Calculated properties

At the DD-RSH-CAM level, As on Se's site in zinc-blende ZnSe [F-43m] shows a nearest-neighbour distance d<sub>NN</sub> of As (neighbour: Zn), charge +1 of 2.45 Å, an As dopant offset from the lattice site at q = +1 of 0.59 Å, a nearest-neighbour distance d<sub>NN</sub> of As (neighbour: Zn), charge 0 of 2.41 Å, an As dopant offset from the lattice site at q = 0 of 0.07 Å, a nearest-neighbour distance d<sub>NN</sub> of As (neighbour: Zn), charge -1 of 2.37 Å and an As dopant offset from the lattice site at q = -1 of 0.01 Å.